DFT results

surface formed when 3.4 Cl atoms per nm² are added to clean Si(100) with p(2×2) dimer buckling, recoil ejection of SiCl from the surface, kick along the outward normal to the group SiCl as a whole, which has 3 Si-Si bonds to the surface and whose Si lies 1.94 Å below the highest atom, 1.18 nm² cell at 0 K, one trajectory after a recoil of 9.252 eV by r²SCAN molecular dynamics → local moment μ(SiCl) (within atomic spheres, t = 119.84 fs) 0.22 μB, local moment μ(SiCl) (within atomic spheres, t = 157.23 fs) 0.29 μB